orthorhombic KW19N30 in Amm2, (100) surface plane; r2SCAN; surface formation energy: 0.2 J/m²
trigonal Y5Ni9Ga3 in P3m1; r2SCAN; density: 7.09 g/cm^3; energy relative to competing phases: 101 meV/atom; cohesive energy: 4.59 eV atom⁻¹; D(EF): 0.52 per eV per atom
ZrCuH in P4/nmm; r2SCAN; density: 7.07 g/cm^3; energy relative to competing phases: 48 meV/atom; cohesive energy: 4.33 eV atom⁻¹; D(EF): 0.30 per eV per atom
CsCl-type TiTc, (221) surface plane; r2SCAN; surface formation energy: 2.9 J/m²
orthorhombic MgZn4Se5 in Pmn21; r2SCAN; shear modulus of elasticity: 27 GPa; E: 71 GPa
orthorhombic MnSiN2 in Pna21, V_N[0] defect; r2SCAN; net magnetic moment of the vacancy supercell relative to the pristine supercell: 1 μ_B
cubic Ag3Sn5P6 in I-43m, V_Ag[0] defect; r2SCAN; net magnetic moment of the vacancy supercell relative to the pristine supercell: 0.00 μ_B
Na2Ti2As2O in I4/mmm; r2SCAN; mean atomic volume: 18 Å³/atom
trigonal CuReO4 in P-3; r2SCAN+U+rVV10; mean atomic volume: 17 Å³/atom
cubic Pt3In3Ge4 in Im-3m, (110) surface plane; r2SCAN; surface formation energy: 0.8 J/m²
cubic YHO in F-43m; r2SCAN; net magnetic moment μ: 0.0 Bohr magnetons per atom
trigonal K2NiTeO6 in P-3m1, (10-10) surface plane, without spin polarization; r2SCAN+U; surface formation energy: 0.2 J/m²
orthorhombic AgTe in Pmmn; rev-vdW-DF2; formation enthalpy: 0.0 eV atom⁻¹
monoclinic Zr3Ir2Au4 in C2/m; r2SCAN; formation enthalpy: -0.7 eV atom⁻¹
monoclinic SrMg6Zn3 in P21/m; r2SCAN; calculated band gap: 0.0 eV
YIr2O6 in P-31m; r2SCAN; mean atomic volume: 12 Å³/atom